[DFT (r2SCAN)] Mg3Nb2O7F (Cm, no. 8), distant pair: cell spin magnetic moment = 1.998 μB, largest local magnetic moment (spin contribution) = 0.675 μB